{"compound": "ferroelectric orthorhombic HfO2", "system": "Ti–Si defect pair (TiHf–SiHf), charge -3, spin 3/2, about C1 symmetry, nucleus: Hf with 7 O at 2.09 to 2.19 Å, 3.91 Å from the atom with the most spin", "method": "PBEsol on HSE06 geometries", "remark": "hardly checked against measurements for such a metal; a state with opposed spins is lower; the ground state is unsure; the electron may be partly the host's own; the isotropic part lacks core polarization", "¹⁷⁷Hf Fermi contact hyperfine interaction [MHz]": 4.83, "¹⁷⁷Hf dipolar HFC A_dip (A∥ = A_iso + 2A_dip) [MHz]": 0.23}
{"compound": "NH-decorated O vacancy near the interface of amorphous Al2O3 on a β-Ga2O3(-201) substrate", "system": "β-Ga2O3, 1.1 Å from interface 1", "method": "r2SCAN", "remark": "one site in one model; shallow levels aren't counted; the passivant doesn't stay bonded at the defect; includes a wider rearrangement of the stack", "preferred charge state for Fermi level at VBM (β-Ga2O3) [e]": 2, "favoured charge state q at EF = E_CBM of β-Ga2O3 [e]": 0.00}
{"compound": "excess oxygen atom in a-Mo36Si18N46", "system": "averaged over structural models, ZPE neglected", "method": "PBEsol on rescaled r²SCAN geometries", "remark": "not checked against measurements; a most stable site has a host atom moved to another place, and a lower one may have been missed; a learned potential made the glass", "incorporation energy per atom at the most stable site (triplet O2 gas reference) [eV]": -3.28}
{"compound": "the gas-phase protolysis W(OH)Cl5 + H2O → W(OH)2Cl4 + HCl", "method": "transition-state theory with Eckart tunneling on ωB97M-V//ωB97X-D3(BJ)", "remark": "this method missed its lab check on rates", "log₁₀ reaction probability per collision (100 °C, high-pressure limit)": -13.8, "log₁₀ reaction probability per collision (200 °C, high-pressure limit)": -11.9, "log₁₀ reaction probability per collision (300 °C, high-pressure limit)": -10.7, "log₁₀ reaction probability per collision (400 °C, high-pressure limit)": -9.8}
{"compound": "a-In–Ga–Zn–O with cation ratio In:Ga:Zn = 3:1:1", "system": "O atom (bonded to 3 In; to 3 In and 1 Ga without the defect; 1.93 Å from the defect) at an O vacancy (charge +2; the missing O was bonded to 2 In and 1 Ga; nearest metals Ga at 2.1 Å, In at 2.2 Å, In at 2.3 Å, In at 3.1 Å and Zn at 3.4 Å)", "method": "LAK on r²SCAN geometries", "remark": "such values missed their lab check; a learned potential made the glass", "¹⁷O QCC (C_Q) [MHz]": 4.72}
{"compound": "cation-codoped polar orthorhombic Hf0.5Zr0.5O2 containing La (6.25% of cation sites) and W (3.12% of cation sites)", "system": "fully relaxed, one Zr15Hf14La2WO64 special quasirandom structure (SQS), single-domain, x_1 along the long axis and x_3 along P, with P referenced to fluorite", "method": "HSE06", "remark": "not checked against measurements", "e33 [C/m2]": -1.88, "e31 [C/m2]": -3.34, "e32 [C/m2]": -2.06, "e15 [C/m2]": -0.51, "e24 [C/m2]": 0.39}
{"compound": "hydrogen interstitial near the interface between orthorhombic HfO2(100) and amorphous SiO2", "system": "d = 1.9 Å from interface 1 into a-SiO2, bonding: 1 O (q = +1), 1 Si (q = -1)", "method": "TASK", "remark": "one site in one model; a metastable level in HSE06; the H stays a proton, with its electrons on the stack's own atoms; its depth differs with its charge; the same calculation in HSE06 missed its lab check", "Et − EV (0/-1, o-HfO2) [eV]": 1.71}
{"compound": "uncovered (111) face of rhodium", "system": "band of the antisymmetric deformation of CH3 bonded to In (4 modes per cell) at the reacting site after the step InMe3 → InMe2* + Me*, lateral cell size 1.0 nm²", "method": "PBEsol", "remark": "such values missed their lab check in r2SCAN+rVV10; the product may have lower forms", "intensity-weighted band centre (harmonic) [cm⁻¹]": 1360}
{"compound": "an SnS-type monolayer of PbSnSe2 (Sn and Se above, Pb and Se below)", "system": "relaxed from a polar start", "method": "r²SCAN+rVV10", "remark": "not checked against measurements", "effective charge from the dipole moment per metal atom divided by its polar displacement [e]": 5.0}
{"compound": "(101) surface of α-cristobalite SiO2 with 4.9 Q³ silanols/nm²", "system": "band of the O-H stretch of weakly hydrogen-bonded OH bonded to Si and Zn (one mode per cell) at the reacting site before the step Zn-O-H* + HfCl4 → Zn-O-HfCl3* + HCl (earlier: ZnMe2 binds at O-H and loses Me as CH4, then H2O replaces the grafted group's Me with OH, releasing CH4), lateral cell size 1.6 nm²", "method": "rev-vdW-DF2", "d_avg of the bonds involved in the stretching mode [Å]": 0.982}
{"compound": "Ni thermal ALD on the Ni(111) surface with alternating Ni(dmap)2 and SiH(CH3)3 pulses, Ni(dmap)2 first", "system": "doses: 10 Pa for 2 s then 100 Pa for 10 s, with 5 s purges, dmap: 1-dimethylamino-2-propoxide", "method": "a mean-field microkinetic model on optB88-vdW//rev-vdW-DF2 (worse than guessing on published processes)", "remark": "this model missed its lab check; the model has no sink for the precursor's carbon, so any that stays limits growth; unlimited, CVD-like growth from an endless supply of gas, with solid C favoured", "net per-cycle Ni growth at 400 °C [atoms/nm²]": 12}
{"compound": "Ru in place of Al at the coincident-lattice interface between the Al-terminated (001) face of θ-CuAl2 and the Ta-terminated (0001) face of WC-type TaN", "system": "solute replacing the most open Al atom, one per 1.08 nm², 3:15 surface-cell coincidence, 15° rotation, strain on TaN 0.1% and -3.7%", "method": "r2SCAN", "remark": "not checked against measurements; an idealized interface, with no sites tried inside the TaN", "solute segregation energy, referenced to a substitutional site in bulk CuAl2 (negative values favour segregation) [eV]": -0.36}
{"compound": "RhCl3···SiF2 reactant complex on the gas-phase insertion pathway to Rh(SiClF2)Cl2", "system": "singlet state", "method": "ωB97M-V//ωB97X-D3(BJ)", "remark": "not checked against measurements; a ground state's spin is unsure", "H − H(separated reactants) at 298 K [kJ/mol]": -58.6}
{"compound": "amorphous indium-gallium oxide (3:1 In:Ga)", "system": "In atom (bonded to 6 O; 3.89 Å from the defect) at an O vacancy holding two H (charge 0; as two H on metals; the missing O was bonded to 3 In and 1 Ga; nearest metals Ga at 2.1 Å, In at 2.2 Å, In at 2.2 Å, In at 2.3 Å and In at 3.6 Å)", "method": "LAK on r²SCAN geometries", "remark": "such values missed their lab check, which had only other elements; a learned potential made the glass", "¹¹⁵In NMR quadrupolar coupling parameter C_Q [MHz]": 100}
{"compound": "orthorhombic Rh1 Si1", "space_group": "Pnma", "system": "Ir diffusion by exchange with a vacancy, from Ir_Si plus V_Si, ground-state pair has Ir moved to the Rh sublattice, lattice parameters b < a < c", "method": "RPBE on r²SCAN geometries", "remark": "the same calculation in r2SCAN missed its lab check; may not be converged with the cell's size", "Ea for diffusion at constant cv [eV]": 0.18}
{"compound": "ordered Hf0.5Zr0.5O2", "space_group": "Pc", "system": "Y–Sc defect pair (YZr–ScHf), polar orthorhombic phase, Hf and Zr in alternate (001) planes, charge -1, spin 1/2, about C1 symmetry, nucleus: Sc with 7 O at 2.11 to 2.33 Å, part of the defect, 2.12 Å from the atom with the most spin", "method": "HSE06", "remark": "this charge is never the stable one", "spin density integrated over the atom's Voronoi cell [electrons]": -0.010, "atomic s spin population ρs (PAW sphere) [electrons]": -0.002, "p contribution to the site's PAW-sphere spin magnetisation [electrons]": -0.003, "integrated d spin density inside the atomic PAW sphere [electrons]": -0.010}
{"compound": "sapphire (Al2O3)", "system": "N–Ge defect pair (NO–GeAl), charge -1, spin 1/2, about C1 symmetry, nucleus: O with 3 Al at 1.79 to 1.91 Å, 2.39 Å from the atom with the most spin", "method": "HSE06", "remark": "this charge is never the stable one", "isotropic hyperfine interaction with the oxygen-17 nucleus [MHz]": -82.9, "anisotropic ¹⁷O hyperfine coupling constant b (A∥ = a + 2b) [MHz]": -14.1, "¹⁷O CQ [MHz]": 2.73, "EFG asymmetry (Vxx − Vyy)/Vzz": 0.68, "spin density integrated over the atom's Voronoi cell [electrons]": 0.095, "atomic s spin population ρs (PAW sphere) [electrons]": 0.009}
{"compound": "zinc-blende ZnS", "system": "Cu substitutional on Zn (CuZn)", "method": "r²SCAN with HSE06 band edges + a polaron self-interaction correction", "remark": "less sure for a partly filled d or f shell; the host's gap may be too narrow; this method missed its lab check", "acceptor ionization energy (-/0) [eV]": 1.52, "trap depth Ec − Et (-/0) [eV]": 1.86, "experimental value": "ZnS (zinc blende, F-43m): defect level above the valence band 1.2 eV (for Cu, acceptor)"}
{"compound": "CH2CNCH adsorbed on Co/Si-terminated CoSi2(110)", "method": "RPBE//rev-vdW-DF2", "remark": "the same calculation in rev-vdW-DF2 missed its lab check", "formation energy referenced to gas-phase CH4, NH3 and H2 [eV]": 5.18}
{"compound": "a-In–Ga–Zn–O with cation ratio In:Ga:Zn = 10:1:1", "system": "H atom (of a hydroxyl; nearest O at 0.987 and 1.74 Å; its O has In at 2.12 Å (which has 5 O), Zn at 2.17 Å (4 O), In at 2.35 Å (6 O)) at interstitial H (charge -1; as a hydroxyl; nearest metals In at 2.3 Å, Zn at 2.4 Å, In at 2.5 Å, In at 2.7 Å and In at 2.9 Å)", "method": "LAK on r²SCAN geometries", "remark": "such values missed their lab check, which had only other elements; a learned potential made the glass; it may ionize in a larger cell; metals trap two of the electrons, and in HSE06 such forms are almost never as stable as charge +1; includes a lasting rearrangement of the glass", "²H quadrupole coupling constant C_Q [MHz]": 0.223, "electric-field-gradient (EFG) asymmetry η": 0.01}
{"compound": "cation-codoped polar orthorhombic HfO2 containing Sc (3.12% of cation sites) and V (3.12% of cation sites)", "system": "relaxed lattice parameters and positions (zero stress), one Hf30ScVO64 SQS, no configurational averaging", "method": "r²SCAN+rVV10", "volume per cation [Å^3]": 33.07, "avg. polar displacement of anions vs. ideal fluorite lattice sites [Å]": 0.270}
{"compound": "MgZnO2 (Pmc21) with 6.25% of the Mg sites occupied by Sn (1.3×10²¹ cm⁻³)", "system": "ordered-alloy model without spin-orbit coupling, periodic arrangement of neutral dopant atoms, undoped bulk r2SCAN cell dimensions", "method": "LAK on r²SCAN geometries", "remark": "not checked against measurements; the conduction band edge is ill-defined", "change in energy on doping of the lowest level arising from the conduction band edge splitting [eV]": -1.487, "CB-edge spectral weight in the lowest split level [%]": 32, "dopant-induced shift of the second-lowest CBM sublevel [eV]": 0.548, "spectral weight carried by the second-lowest level arising from the conduction-band-edge splitting [%]": 65}
{"compound": "reaction of adsorbed MoO2F2 with adsorbed Zn to give adsorbed MoO2F and adsorbed ZnF on Mo(110) pre-covered with 14.3 Zn atoms per nm²", "system": "simulation cell of 1.12 nm² in the surface plane", "method": "harmonic transition-state theory on r²SCAN+rVV10//rev-vdW-DF2", "remark": "the same calculation in rev-vdW-DF2 missed its lab check on clean surfaces' barriers; the barrier may be too low, as DFT didn't follow the whole path; only an estimate, as no saddle converged; may be too fast, as any rise to the separated fragments isn't counted", "lg(kf/s⁻¹) at 200 °C, site-normalised, unit coverages": 10.9, "lg(kf/s⁻¹) at 300 °C, site-normalised, unit coverages": 11.2, "lg(kf/s⁻¹) at 400 °C, site-normalised, unit coverages": 11.3}
{"compound": "amorphous InGaZnO4 with 6.9 OH/nm²", "system": "band of the bend of OH bonded to Ga and In (the 2nd highest in wavenumber of 3 such; one mode per cell) at the reacting site before the step O-H* + O-SiH2(NEt2)* → (O)2SiH2* + HNEt2 (earlier: SiH2(NEt2)2 binds at O-H and loses NEt2 as HNEt2), lateral cell size 1.2 nm²", "method": "PBEsol", "remark": "not checked against measurements; one small patch, and a learned potential made the glass", "infrared intensity per cell for polarization perpendicular to the surface [km/mol]": 6.4}
{"compound": "amorphous SiO2 between TiN(001) electrodes with 1.7 more O per nm²", "system": "N atom (bonded to 5 Ti at 2.04 to 2.22 Å; 3.7 Å from the defect's centre; in the electrode's outer plane) at La on Si's site (2.9 Å into the amorphous SiO2 from the electrode's outer plane) in a stack", "method": "r2SCAN", "remark": "one small model of the interface; atoms move off their sites", "nitrogen net charge from Bader partitioning of the ground-state density [e]": -1.71}
{"compound": "Si", "system": "Fe–Ga defect pair (Fe_{i}–Ga_{Si}), lowest formation energy configuration for each q", "method": "HSE06", "ΔEf (q = 0) at a hydrostatic volume change ΔV/V0 = -1.5% [meV]": 74, "ΔEf (q = 0) at a hydrostatic volume change ΔV/V0 = +1.5% [meV]": -72, "formation energy shift for q = 0 under -2% in-plane biaxial strain on (001), energetically preferred orientation [meV]": 120, "formation energy shift for q = 0 under +2% in-plane biaxial strain on (001), energetically preferred orientation [meV]": -125, "formation enthalpy change of the defect in charge state 0 with uniaxial loading along [110] to -1% strain, preferred orientation [meV]": 22, "formation enthalpy change of the defect in charge state 0 with uniaxial loading along [110] to +1% strain, preferred orientation [meV]": -35}
{"compound": "cubic Al", "space_group": "Fm-3m", "system": "substitutional K atom (KAl)", "method": "r2SCAN", "magnetic moment on the K atom [μ_B]": 0, "relaxation volume [Å^3]": 23.2, "minimum K-Al distance [Å]": 2.98}
{"compound": "solid SnF4", "space_group": "I4/mmm", "system": "etch reaction SnF4(s) + 2 NMe3(g) → SnF4(NMe3)2(g)", "method": "r²SCAN+rVV10", "overall reaction energy, normalized per atom removed [eV]": -0.94}
{"compound": "amorphous In-Ga-Zn oxide (In:Ga:Zn = 5:1:6)", "system": "O atom (bonded to 1 In and 3 Zn; 3.08 Å from the defect) at interstitial H (charge -1; as H on metal; nearest metals Zn at 1.6 Å, In at 2.0 Å, In at 3.3 Å, In at 3.3 Å and Zn at 3.4 Å)", "method": "HSE06 on r²SCAN geometries", "remark": "such values missed their lab check; a learned potential made the glass; usually not the lowest form at this charge; the sign means little, as η is near 1", "¹⁷O QCC (C_Q) [MHz]": -2.81}
{"compound": "reaction 2 Ni(EtCp)2(g) + SiH2I2(g) → Ni2Si(s) + 4 cyclo[C(CHCH3)CHCHCHCH](g) + 3 H2(g) + I2(g)", "method": "rev-vdW-DF2", "remark": "this method missed its lab check, putting depositions too far uphill", "reaction energy from total electronic energies [eV]": 2.40, "free energy change of the reaction at 200 °C, 1 bar of each gas [eV]": -1.50, "free energy change of the reaction at 300 °C, 1 bar of each gas [eV]": -2.18, "free energy change of the reaction at 400 °C, 1 bar of each gas [eV]": -2.87}
{"compound": "Mo/o-HfO2/Mo stack in short circuit ((001)-oriented Pca2_1 film, (110)-oriented metal)", "system": "8 cation planes thick, bcc Mo strained to fit the film, abrupt single-domain model, polarization counted from cubic fluorite, with 1/2 N added for each outermost cation at its top interface, polarized away from the top interface, at the interface that the polarization points away from", "method": "r²SCAN+rVV10", "remark": "not checked against measurements", "density of atomic contacts across the interface between film-side N and electrode-side Mo [per nm²]": 11.5, "shortest contact distance between film N and electrode Mo atoms [Å]": 2.01, "⟨d⟩ of N(film)–Mo(electrode) contacts [Å]": 2.07, "density of atomic contacts across the interface between film-side O and electrode-side Mo [per nm²]": 19.1, "shortest contact distance between film O and electrode Mo atoms [Å]": 2.09, "⟨d⟩ of O(film)–Mo(electrode) contacts [Å]": 2.22}
{"compound": "In dangling bond with two As and one O back bonds near the interface between HfO2 and In-terminated InAs(001)", "system": "0.3 Å into the InAs from interface 1, the upper cation-terminated (001) face of InAs against HfO2, total charge 0, reaction: In• + NH3 → In-NH2 + H", "method": "HISS", "remark": "one path at one site in one model; the released atom ends up bonded, not free; not checked against measurements", "energy of the transition state with respect to the neutral dangling bond plus free NH3 [eV]": 2.03, "EFS − E(DB⁰) − E(NH3, gas) [eV]": 1.05}